At the TM level, C2 Nb1 Ta2 Ti1 [No. 6] (remark: doubtful: it includes the strain energy of another functional's geometry) shows an energy of formation of -0.67 eV/atom.
According to DFT (PBEsol), Hf1 Li3 Ti2 [No. 123] has an energy of formation of 0.52 eV/atom.
At the DFT (r2SCAN) level, YNi4Sn [Cmmm] shows an energy of formation of -0.36 eV/atom.
According to SCAN, Cu2 Nb1 Pt1 [No. 123] has an energy of formation of -0.12 eV/atom.
According to BLYP, Au1 Br2 Rb3 [No. 71] (remark: doubtful: it includes the strain energy of another functional's geometry) has an energy of formation of -1.47 eV/atom.
At the hybrid DFT (HSE06) level, Al4 Ge1 Lu2 Si1 Zn2 [No. 38] shows an energy of formation of -0.28 eV/atom.
According to DFT (r2SCAN), Au1 Cu1 Sn1 [No. 216] has an energy of formation of 0.01 eV/atom.
At the vdW-DF2 level, Ge4 Pb3 Si4 Sn1 [No. 1] (remark: doubtful: it includes the strain energy of another functional's geometry) shows an energy of formation of 0.27 eV/atom.
At the DFT-LDA level, Mg2 Pd2 Y1 [No. 139] shows an energy of formation of -0.62 eV/atom.
At the DFT (PBEsol) level, Mg5 S2 Te4 Zn1 [No. 156] shows an energy of formation of -0.90 eV/atom.
At the DFT (PBEsol) level, Cs2 Hg1 Se1 [No. 225] shows an energy of formation of -0.77 eV/atom.
At the optB88-vdW level, Pt3 Se4 Te2 [No. 12] shows an energy of formation of -0.36 eV/atom.
According to GAM, TaWMo4 [P-3m1] has an energy of formation of -0.07 eV/atom.
According to DFT (r2SCAN), Au2 Mg1 Sc1 [No. 225] has an energy of formation of -0.79 eV/atom.
At the r2SCAN+D3(BJ) level, K4 O6 S1 Se1 [No. 156] shows an energy of formation of -1.78 eV/atom.
At the DFT-LDA level, B1 Pd2 [No. 12] (remark: doubtful: it includes the strain energy of another functional's geometry) shows an energy of formation of -0.19 eV/atom.